Simulation summary

With DFT (r2SCAN), we obtain for a Na-for-In substitution (NaIn) in indium gallium zinc oxide (R3m, no. 160) (ordered structure, -2 charge state) a d_Na–O (6 nearest O) of 2.35 Å and a Na–O bond-stretching stiffness for each of the 6 O atoms closest to Na of 1.0 eV/Å².

Calculations on a Na-for-Ga substitution (NaGa) in alpha-gallium oxide (R-3c, no. 167) (in the q = -2 charge state) with DFT (PBEsol) yield a d_Na–O (3 nearest O) of 2.10 Å, a Na–O bond-stretching stiffness for each of the 3 O atoms closest to Na of 5.2 eV/Å², a d(Na–O) for the 4th–6th nearest O atoms of 2.27 Å and a Na–O stretching force constant for the 4th to 6th nearest O atoms of 1.7 eV/Å².

Calculations on a Na-for-Mg substitution (NaMg) in magnesium oxide (in the q = -1 charge state) with DFT (PBEsol) yield a d_Na–O (6 nearest O) of 2.21 Å and a Na–O bond-stretching stiffness for each of the 6 O atoms closest to Na of 2.5 eV/Å².